DFT (r2SCAN) predicts that orthorhombic CaO<sub>6</sub>V<sub>3</sub> in Immm, no. 71 has a shear modulus of 92 GPa and a Young's modulus of 234 GPa. DFT (r2SCAN) gives cubic MoZn in Fd-3m, no. 227 a shear modulus of 78 GPa and a Young's modulus of 200 GPa. DFT (r2SCAN) gives orthorhombic S<sub>4</sub>Zr<sub>3</sub> in Cmmm, no. 65 a shear modulus of 52 GPa and a Young's modulus of 133 GPa. DFT (r2SCAN) gives monoclinic MoSi<sub>4</sub>V in P2, no. 3 a shear modulus of 166 GPa and a Young's modulus of 393 GPa.